formula; system; theory; remark; result
pristine molybdenum (110) substrate; "C atom (bonded to H, 2 C and Ru; one of 4 alike) of intact adsorbed (benzene)(1,3-cyclohexadiene)ruthenium, surface coverage 0.89 nm⁻²"; r2SCAN+rVV10; partly dissociated, with a bond stretched by over 18%; "r(C-H) 1.09 Å; smallest bonded C–C distance 1.42 Å; maximum bond distance r_max(C–C) 1.52 Å; r(C-Ru) 2.19 Å; vertical position with respect to the top non-H surface atom prior to adsorption 3.6 Å"
O vacancy–NH complex near the amorphous SiO2/amorphous InGaZnO4 interface (model 2); 5.7 Å from interface 1 on the amorphous SiO2 side; r2SCAN meta-GGA; "one site in one model; shallow levels aren't counted"; stable defect charge from VBM to CBM of amorphous InGaZnO4 0.00 e